DFT results

| Compound | Space group | System | Functional | Remark | Result | experiment |
|---|---|---|---|---|---|---|
| Ti2FePtSb2 | I-42d | - | r2SCAN | doubtful | electron effective mass m* 0.68 mₑ | - |
| HfZrN2 | P-6m2 | (11-20) slab, film thickness 7.9 Å | PBEsol | - | E_vac − E_F 3.89 eV | - |
| Ti2Ta | - | thin film exposing the (10-11) face, around 9 angstroms thick, outermost titanium swapped out for hafnium | r2SCAN | - | electronic density of states near the Fermi level (within about 0.2 eV) 1.331 states/eV per atom | - |
| Ta4W3Mo4 | C2/m | - | PET-OMAD-S (machine-learned potential) | - | bulk modulus K 240 GPa | - |
| Sb2AsS2 | C2/m | Zn dopant on a Sb site (3-fold site), on 1 of 12 sublattice sites | rVV10 | - | substitution energy 0.62 eV | - |
| SrSn5Te6 | C2/m | (010) slab, film thickness 20.2 Å | r2SCAN | - | E_vac − E_CBM 4.36 eV | - |
| B19 WIr | - | - | PET-OMat-S (machine-learned potential) | - | heat of formation -0.30 eV atom⁻¹ | - |
| enargite-type copper(I) tetrathiophosphate | - | Hf dopant on a Cu site (site 1 of 2), on 1 of 12 sublattice sites | r2SCAN | - | total magnetic moment per cell 0.999 μB; maximum site-projected spin moment 0.199 μB | - |
| Ba3CaTe3Se | Amm2 | - | PBEsol+D3(BJ) | doubtful: it includes the strain energy of another functional's geometry | heat of formation -1.75 eV atom⁻¹ | - |
| Y3Sb2S | P-3m1 | Ge substituting for Sb, 1 in 8 | r²SCAN+rVV10+SOC | - | electronic density of states near the Fermi level (within about 0.4 eV) 0.248 states/eV per atom | - |
| cuprite red copper oxide | - | Cr dopant on a Cu site, on 1 of 16 sublattice sites | GW (G0W0 from r²SCAN) | - | calculated widest DOS gap near the Fermi level E_F 0.476 eV; calculated E_gap (HOMO-LUMO) 0.476 eV | undoped Cu2O (Pn-3m): band gap = 2.2 eV (0 K) |
| Sc2ZrNiAu2Al3 | Amm2 | (010) surface, 12.5 Å film | r2SCAN | - | average nearest-neighbor distance 2.634 Å; vertical distance between the film's topmost and bottommost nuclei 10.91 Å; smallest interatomic separation 2.454 Å | - |
| MoPt3Cu2 | P4/mmm | (101) slab, film thickness 8.0 Å | r²SCAN+SOC | - | E_vac − E_F 5.17 eV | - |
| NbRh | P4/mmm | Ag dopant on a Rh site, on 1 of 16 sublattice sites | PBEsol | doubtful | substitution energy 1.31 eV | - |
| SnSb2Te4 | R-3m | Ti dopant on a Sb site, on 1 of 8 sublattice sites | r2SCAN | doubtful: it includes the strain energy of another functional's geometry | substitution energy -1.50 eV | - |
| SrCrMn2F8 | Cmmm | (100) surface, 7.0 Å film | HSE06 | not the ground state | valence band maximum below the vacuum level 5.24 eV | - |
| InGa7TeSe7 | P3m1 | neutral Se vacancy (site 6 of 7), 48 atoms per supercell | HSE06+D3(BJ) | - | calculated widest DOS gap near the Fermi level E_F 0.580 eV; calculated E_gap (HOMO-LUMO) 0.580 eV | - |
| CdHg2Te3 | Cmc2_1 | - | Stillinger-Weber (force field) | - | isotropic shear modulus μ (Hill approximation) 16.14 GPa; E_VRH 42.96 GPa; max. Γ phonon freq. (computed cell) 192.0 cm-1; CdTe–HgTe mixing energy (P63mc endmembers as reference) 0.009 meV atom⁻¹; isotropic Poisson ratio (VRH) 0.331; longitudinal wave speed c_L in a polycrystal 2.951 km/s | - |
| Au2Ag7 | P-62m | (10-10) slab, film thickness 20.6 Å | HSE06 | - | electronic density of states near the Fermi level (within about 0.2 eV) 0.244 states/eV per atom | - |
| La2IrRhP2O2 | P-4m2 | In dopant on a Rh site, on 1 of 4 sublattice sites | PBEsol | - | electronic density of states near the Fermi level (within about 0.4 eV) 0.410 states/eV per atom | - |
| La2PdZn | P2_1/m | - | PET-MAD-S 1.6 (machine-learned potential) | doubtful: it relaxed to a cell whose proportions differ from the given one's by over 8% | bulk modulus K 52 GPa | - |
| Ti2TaRu6Al3 | P-3m1 | neutral Al vacancy (site 1 of 2), 36-atom cell, chemical potentials of the pure elements | PBEsol | - | formation energy E_f 5.32 eV | - |
| HfVO4 | P2_1/c | (001) slab, film thickness 14.6 Å | vdW-DF | - | E_vac − E_CBM 4.72 eV | - |
| NaAgC2 | P4/mmm | - | HSE06 | - | cell volume per atom 19.1 A^3/atom | - |
| Pt6ZnSb | Fm-3m | neutral Zn vacancy, 32-atom cell, chemical potentials of the pure elements | vdW-DF2 | doubtful: it includes the strain energy of another functional's geometry | formation energy E_f 0.45 eV | - |
| YFeGe | I4/mmm | Pb dopant on a Ge site, on 1 of 10 sublattice sites | PBEsol | - | substitution energy 1.70 eV | - |
| Zr6FeCo5 | Cmmm | (010) slab, film thickness 6.7 Å | HISS | - | calculated bandgap 0.00 eV | - |
| V15Rh | Pm-3m | - | HISS | - | electronic density of states near the Fermi level (within about 0.4 eV) 1.093 states/eV per atom | - |
| Cs2ZrCl4Br2 | C2/m | (100) slab, film thickness 12.8 Å | LDA | - | valence band maximum below the vacuum level 6.22 eV | - |
| FePt6Ni5 | Cmmm | neutral Pt vacancy (next to 1 Fe, 7 Ni and 4 Pt), 36-atom cell, chemical potentials of the pure elements | PBEsol | - | formation energy E_f 2.04 eV | - |
| In6GaP4As3 | Cm | neutral As vacancy (next to 1 Ga and 3 In), 42-atom cell, chemical potentials of the pure elements | PBEsol | - | formation energy E_f 2.24 eV | - |
| CoPt3Ni2 | Cmmm | - | EAM (force field) | - | isotropic shear modulus μ (Hill approximation) 59.34 GPa; E_VRH 163.3 GPa; isotropic Poisson ratio (VRH) 0.376; longitudinal wave speed c_L in a polycrystal 4.247 km/s; aggregate shear-wave velocity V_S 1.891 km/s; elastic-constant Debye temperature T_D 272.3 K | - |